Simulation summary

orthorhombic Sc₃BN (Cmcm) | r2SCAN | volume per atom 14.7 Å³/atom
rhombohedral BaZrCl₆ (R-3) | r2SCAN+rVV10 | volume per atom 29.7 Å³/atom
Li2CuNbSe2S2 (Cmm2) | r2SCAN | volume per atom 26.3 Å³/atom
monoclinic CaCuPt₂O₆ (C2/m) | r2SCAN+U | volume per atom 11.1 Å³/atom